Formula	Space group	System	Method	Remark	Ionization potential (IP) [eV]	expt.
ScBi2AlO6	P21/c	(010) surface, 11.2 Å film	HSE06	-	6.09	-
(11$\bar{2}$0) trigonal Rb$_2$MgFeH$_6$ surface	P$\bar{3}$m1	9.0 Å thick layer	r²SCAN	-	2.60	-
monoclinic Zr$_4$S$_7$Se	Cm	ultrathin sheet, 2-layer slab	TASK	-	6.74	-
SrNiH6	R-3m	(11-20) surface, 4.7 Å film	BEEF-vdW	-	6.09	-
(100) tetragonal Zn$_3$Se$_2$Te surface	I$\bar{4}$m2	8.2 Å thick layer	LDA	-	5.45	-
SnSi3CGe3	R3m	(11-20) surface, 7.6 Å film	HISS	doubtful: this k-mesh is coarse for a metal	5.15	-
(100) orthorhombic Ag$_2$ClBr surface	Fmm2	11.2 Å thick layer	HSE06	-	6.97	-
(001) orthorhombic VAlF$_5$ surface	Immm	11.3 Å thick layer	GAM	-	5.90	-
Sr2YSbO6	P21/c	(010) surface, 5.9 Å film	SG4	-	4.73	-
(001) tetragonal K$_2$MgH$_4$ surface	I4/mmm	13.4 Å thick layer	PBEsol+D3(BJ)	-	3.51	-
(100) tetragonal Cs$_2$CaCl$_2$I$_2$ surface	I4/mmm	5.4 Å thick layer	r²SCAN	-	5.88	-
(001) orthorhombic LiO surface	Pnma	15.4 Å thick layer	r²SCAN	-	4.17	-
RaCd2As2	P-3m1	(11-20) surface, 9.1 Å film	HSE06	-	4.01	-
MgBeSe2	Cm	(010) surface, 7.7 Å film	HISS	-	7.01	-
Bi$_4$Sb$_2$S$_2$Te$_7$	-	ultrathin sheet	rev-vdW-DF2	doubtful	5.60	-
(101) tetragonal CdS surface	P4$_2$/mnm	10.7 Å thick layer	MS2	-	6.11	CdS (phase not stated): ionisation energy = 7.26 eV (photothreshold)